{"compound": "tetragonal KHI2(100) surface", "space_group": "I4/mcm", "system": "7.9 Å film", "method": "r²SCAN", "conduction band minimum below the vacuum level [eV]": 1.82}
{"compound": "rhombohedral TlCu2InCl6", "space_group": "R-3", "system": "substitutional aluminum on the indium site, 1 in 4", "method": "HSE06", "remark": "doubtful: it includes the strain energy of another functional's geometry", "ΔE_sub [eV]": -1.42}